First-principles data

Calculations on the band of the Si-O stretch of OH bonded to Si (mixed with the motion of the slab's own bonds; one mode per cell) at the reacting site after the step O-MoCl3(OH)* + H2O → O-MoCl2(OH)2* + HCl (earlier: MoCl5 binds at O-H and loses Cl as HCl, then H2O replaces the grafted group's Cl with OH, releasing HCl) on α-cristobalite SiO2(101) with a single-silanol density of 4.9 nm⁻² (supercell cross-section 1.6 nm²) with rev-vdW-DF2 (remark: not checked against measurements; the product may have lower forms) yield an absolute IR intensity A per cell (E-field perpendicular to the surface) of 26 km/mol.